{"formula": "InWO3", "sg": "Pm-3m", "case": "+1.5% uniaxial strain along [001]", "xc": "PET-OMat-S (machine-learned potential)", "volume per atom [Å³ per atom]": 13.6}
{"formula": "SbI₃ (antimony(III) iodide)", "sg": "P6₃", "case": "under uniaxial strain of -3.6% in the [11-20] direction, other dimensions fixed", "xc": "HSE06@PBE", "calculated band-gap energy [eV]": 2.01, "observed": "unstrained SbI3 (R-3): band gap 2.3 eV"}